With HSE06 hybrid DFT, we obtain for WMo2O6 (space group P42/mnm) a density of states N(E) averaged over approximately E<sub>F</sub> ± 0.4 eV of 0.250 states/eV per atom.